cleavage of AlHI$_{2}$* into AlHI* and I* on Al/Cu-terminated η2-CuAl(001) (setting with b shortest and a longest) by rev-vdW-DF2 (remark: this method puts whole depositions too far uphill) => reaction energy at infinite separation of the adsorbed species -0.15 eV
reaction of IrF$_{5}$I with HI to form IrF$_{4}$I$_{2}$ and HF in the gas phase by transition-state theory with Eckart tunneling on ωB97M-V//ωB97X-D3(BJ) (remark: this method missed its lab check on rates; overstated, as the saddle lies below the reactants; another path may be far faster; strong spin-orbit coupling is left out) => log₁₀ reaction probability per collision (100 °C, high-pressure limit) -2.1, log₁₀ reaction probability per collision (200 °C, high-pressure limit) -2.4, log₁₀ reaction probability per collision (300 °C, high-pressure limit) -2.5, log₁₀ reaction probability per collision (400 °C, high-pressure limit) -2.6
PtAl$_{2}$ (Fm$\bar{3}$m, cubic), P bound to the Pt vacancy, P next to 8 Al by r2SCAN+rVV10 on rescaled r2SCAN geometries (remark: not checked against measurements; the lowest interstitial has a host atom off its site, which may take a high barrier to reach; in the undisturbed crystal it would dissolve less, bind to vacancies much more strongly and perhaps move faster) => vacancy trapping energy of interstitial phosphorus neglecting zero-point energy (positive when trapping is favorable) 2.66 eV, energy released when the vacancy captures an interstitial P atom (positive if exothermic, with r²SCAN zero-point correction) 2.66 eV
aqueous-phase OH⁻ attack cleaving the Mo–N linkage of the MoO$_{2}$(OH)-NHMoO$_{2}$OH cluster representing an oxidized molybdenum nitride surface, 3 further explicit waters, etchant at 1 mol/L, hydrolysis by ωB97M-V/SMD//B3LYP-D4 (remark: this method missed its lab check; includes the metal's uptake of water; the metal may hold too few waters; forms with a further bridge, which can be much lower, were left out) => E$_{elec}$(RC) rel. to isolated reactants -187.5 kJ mol⁻¹, transition-state electronic energy for Mo–N bond cleavage relative to separated reactants -167.2 kJ mol⁻¹, E$_{elec}$(PC) rel. to isolated reactants -251.0 kJ mol⁻¹
C_O near the a-SiO$_{2}$/a-InGaZnO$_{4}$ interface, 1.7 Å into the amorphous InGaZnO4 from interface 1 by r2SCAN (remark: one site in one model; one charge is only metastable; the glass itself may hold the carrier; includes a wider rearrangement of the stack; the same calculation in HSE06 missed its lab check) => (+2/+1) charge transition level above the a-InGaZnO$_{4}$ VBM 2.09 eV, (+2/-1) charge transition level above the a-InGaZnO$_{4}$ VBM 2.11 eV
bilayer of GaSe-type Ga2SSe (S-Ga-Ga-Se from the bottom) on PtSe2 with its upper layer shifted 1/6 of the cell's long diagonal from AbC CaaC stacking, sites lettered from the bottom, anions in capitals, strained to a common lattice, AbC AbbA is at 1/3 by r2SCAN+rVV10 (remark: not checked against measurements) => energy relative to AbC AbbA stacking 47.57 meV per unit cell, interlayer gap Δz between the interfacial atomic planes 3.560 Å, dipole potential step (upper vacuum relative to lower vacuum) 302.8 mV
amorphous Ga-Zn oxide (Ga:Zn = 1:2), O atom (bonded to 2 Ga and 1 Zn; 3.86 Å from the defect) at interstitial H (charge -1; as H on metal; nearest metals Zn at 1.7 Å, Zn at 1.8 Å, Zn at 1.9 Å, Zn at 2.6 Å and Zn at 3.3 Å) by LAK on r2SCAN geometries (remark: such values missed their lab check; a learned potential made the glass; usually not the lowest form at this charge) => C_Q (e²qQ/h) of ¹⁷O 4.37 MHz
Nb$_{2}$N (P$\bar{3}$1m, trigonal), gold substituting for niobium by RPBE on r2SCAN geometries (remark: not checked against measurements) => Au impurity formation energy, referenced to bulk Au and bulk Nb 3.09 eV
TiAl$_{3}$ (I4/mmm, tetragonal), iridium diffusion via vacancies, starting from Ir on Al's site and a vacancy of Al, whose lowest pair has Ir moved to Ti's site by r2SCAN (remark: not checked against measurements; the host rearranges differently round the pair and the lone vacancy) => vacancy–solute binding energy, positive for attraction 0.46 eV
decomposition of surface-bound BHF$_{2}$ to surface-bound BHF and fluorine adatom on Rh(100) by RPBE//rev-vdW-DF2 (remark: not checked against measurements) => reaction energy at infinite separation of the adsorbed species 0.98 eV
rutile GeO2 (P42/mnm), Pt on Ge's site, in its lowest form at each charge by DD-r2SCAN (remark: not checked against measurements) => donor level (+1/0) above E$_{v}$ 0.94 eV, linear pressure coefficient of ε(+1/0) − E$_{VBM}$ 3 meV/GPa, pressure coefficient of the depth of the (+1/0) charge transition level below the conduction band edge 49 meV/GPa
ordered Hf$_{0.5}$Zr$_{0.5}$O$_{2}$ (Pc, monoclinic), fluorine substituting for oxygen next to titanium substituting for hafnium, polar orthorhombic phase, Hf and Zr in alternate (001) planes, charge 0, spin 1/2, on the O site with 2 Hf and 1 Zr at a mean 2.11 Å, about C1 symmetry, nucleus: O with 1 Hf at 2.02 Å, 1 Zr at 2.11 Å and 1 Ti at 2.12 Å, 2.12 Å from the atom with the most spin by HSE06 => isotropic hyperfine parameter a for ¹⁷O 2.48 MHz, ¹⁷O anisotropic hfi parameter (A∥ − a)/2 -2.04 MHz, C$_{Q}$(¹⁷O) 1.76 MHz, nuclear quadrupole coupling asymmetry η 0.47, net spin within the atom's Voronoi cell 0.016 electrons, integrated p spin density inside the atomic PAW sphere 0.002 electrons